First-principles data

diffusion of the pair of substitutional As and a vacancy on Si sites along the (112)[1-10] symmetric tilt grain boundary in C11b MoSi2 by GGA-PBEsol (remark: not checked against measurements) -> activation energy for migration along [1-10] 2.33 eV, activation energy for migration along [11-1] 2.73 eV, migration barrier along the easiest direction, referenced to bulk 1.41 eV, migration barrier in the easiest direction minus the bulk's, plus the segregation energy -0.54 eV
Ti2AlC (P63/mmc), Be migration by the vacancy mechanism, on Al's site, paired with a vacancy of Al by r²SCAN (remark: not checked against measurements; activation energies built on it missed their lab check) -> migration energy in the (001) plane 0.88 eV, highest transition-state energy among the impurity hops, referenced to the ground-state impurity–vacancy complex 0.60 eV
bixbyite Sc2O3, migration of the Y_Sc–V_Sc pair, path: the lowest for long-range travel along one line, charge -3 by r²SCAN (remark: not checked against measurements) -> migration energy barrier 2.71 eV
NbSi2 (No. 180), vacancy-mediated gold diffusion, occupying the Si lattice site, associated with a missing Si atom by RPBE on r²SCAN geometries (remark: not checked against measurements; activation energies built on it missed their lab check) -> E_m along [001] 0.83 eV, upper bound on the barrier to 3D long-range migration, E_m 1.01 eV, highest transition-state energy among the impurity hops, referenced to the ground-state impurity–vacancy complex 0.62 eV